ZnSe (zinc monoselenide) in F-43m, under uniaxial tension along [111], all other stress components relaxed by r²SCAN → d(Zn–Se) of the most stretched bond at tensile strain ε = 12.5% 2.707 Å, d(Zn–Se) of the most stretched bond at tensile strain ε = 13.6% 2.754 Å, d(Zn–Se) of the most stretched bond at tensile strain ε = 15% 2.827 Å, d(Zn–Se) of the most stretched bond at tensile strain ε = 17.5% 2.984 Å